Al4Se3SCl4 (space group P3m1) was studied in r²SCAN+D3(BJ), where its formation energy per atom equals -1.40 eV per atom.